Crystal; Symmetry; Theory; Result; experiment
O2Ti; #63; r2SCAN+U; "ρ 2.63 g cm⁻³; formation energy ΔE_cp relative to the most competing phases 77 meV/atom"; O2Ti (rutile, P42/mnm): density = 4.26 g/cm³ (specific gravity)
Lu8O19Si4; #1; r2SCAN; "ρ 7.36 g cm⁻³; formation energy ΔE_cp relative to the most competing phases 44 meV/atom; cohesive energy E_c 6.96 eV atom⁻¹"; -
Cu2O; #66; r2SCAN+U+rVV10; ρ 6.05 g cm⁻³; Cu2O (cuprite, Pn-3m): density = 6.1047 g/cm³ (299 K, X-ray density)
BBe2FO3; #61; r2SCAN; "ρ 2.45 g cm⁻³; formation energy ΔE_cp relative to the most competing phases -53 meV/atom; cohesive energy E_c 6.32 eV atom⁻¹"; -
CSTa2; #164; r2SCAN; "ρ 10.88 g cm⁻³; formation energy ΔE_cp relative to the most competing phases 4 meV/atom; cohesive energy E_c 7.55 eV atom⁻¹; DOS(E_F) 0.21 per eV per atom"; -
OsSTe; #198; r2SCAN+rVV10; "ρ 10.54 g cm⁻³; formation energy ΔE_cp relative to the most competing phases 84 meV/atom; cohesive energy E_c 4.93 eV atom⁻¹"; -
AlCa2O5Sc; #62; r2SCAN; "ρ 3.38 g cm⁻³; formation energy ΔE_cp relative to the most competing phases 24 meV/atom; cohesive energy E_c 6.31 eV atom⁻¹"; -
Au; #213; r2SCAN+rVV10; "ρ 18.42 g cm⁻³; formation energy ΔE_cp relative to the most competing phases 76 meV/atom; cohesive energy E_c 3.74 eV atom⁻¹; DOS(E_F) 0.33 per eV per atom"; "Au (Fm-3m): cohesive energy = 88 kcal/mol (sublimation enthalpy); Au (fcc, Fm-3m): density = 19.32 g/cm³ (273 K)"
C41Si39; #82; r2SCAN; "ρ 3.23 g cm⁻³; formation energy ΔE_cp relative to the most competing phases 41 meV/atom; cohesive energy E_c 6.43 eV atom⁻¹"; -
CaCu4S3; R-3m; r2SCAN; "ρ 5.08 g cm⁻³; formation energy ΔE_cp relative to the most competing phases 48 meV/atom; cohesive energy E_c 4.04 eV atom⁻¹"; -
IMgNa2Sb; #129; optB86b-vdW; "ρ 3.54 g cm⁻³; formation energy ΔE_cp relative to the most competing phases 18 meV/atom"; -
Co3GaHf2; #194; r2SCAN; "ρ 11.70 g cm⁻³; formation energy ΔE_cp relative to the most competing phases 74 meV/atom; cohesive energy E_c 5.32 eV atom⁻¹; DOS(E_F) 0.41 per eV per atom"; -
N21Y17Zr2; #123; r2SCAN; "ρ 5.62 g cm⁻³; formation energy ΔE_cp relative to the most competing phases 51 meV/atom; cohesive energy E_c 6.38 eV atom⁻¹; DOS(E_F) 0.12 per eV per atom"; -
AlB5Cr4; #63; r2SCAN; "ρ 5.57 g cm⁻³; formation energy ΔE_cp relative to the most competing phases 3 meV/atom; cohesive energy E_c 5.24 eV atom⁻¹; DOS(E_F) 0.28 per eV per atom"; -
Dy2O2Se; #164; r2SCAN; "ρ 8.43 g cm⁻³; formation energy ΔE_cp relative to the most competing phases -98 meV/atom"; -
Al2BaCu2Rh; #129; r2SCAN; "ρ 5.49 g cm⁻³; formation energy ΔE_cp relative to the most competing phases 177 meV/atom; cohesive energy E_c 4.10 eV atom⁻¹; DOS(E_F) 0.40 per eV per atom"; -
U4Hf5P10; P-1; r2SCAN; "ρ 9.09 g cm⁻³; cohesive energy E_c 5.94 eV atom⁻¹; DOS(E_F) 0.373 per eV per atom"; -
HgS2Se6; #5; r2SCAN+rVV10; "ρ 5.39 g cm⁻³; formation energy ΔE_cp relative to the most competing phases 117 meV/atom; cohesive energy E_c 2.51 eV atom⁻¹; DOS(E_F) 0.02 per eV per atom"; -
Li2SrSiO4; Ama2; r2SCAN; "ρ 3.54 g cm⁻³; formation energy ΔE_cp relative to the most competing phases 21 meV/atom; cohesive energy E_c 5.48 eV atom⁻¹"; -
Zn2ScTe4; C2/m; r2SCAN+rVV10; "ρ 5.57 g cm⁻³; formation energy ΔE_cp relative to the most competing phases 95 meV/atom; cohesive energy E_c 3.24 eV atom⁻¹; DOS(E_F) 0.06 per eV per atom"; -
half-Heusler MgNiSb; -; HSEsol; "ρ 6.39 g cm⁻³; formation energy ΔE_cp relative to the most competing phases -37 meV/atom"; -
BiOTh; #129; r2SCAN+rVV10; "ρ 11.37 g cm⁻³; formation energy ΔE_cp relative to the most competing phases 140 meV/atom; cohesive energy E_c 6.25 eV atom⁻¹; DOS(E_F) 0.52 per eV per atom"; -
Br40C8Ca3Pr22; #2; r2SCAN+rVV10; "ρ 4.95 g cm⁻³; formation energy ΔE_cp relative to the most competing phases 40 meV/atom"; -
Ge2Tc4Zr; #136; PBEsol; "ρ 9.59 g cm⁻³; formation energy ΔE_cp relative to the most competing phases 35 meV/atom; DOS(E_F) 0.57 per eV per atom"; -